Computed values

Formula; Space group; Method; Magnitude of the lattice energy [kJ mol⁻¹]
CrF₆; R3̄, No. 148; r2SCAN+rVV10; 54.9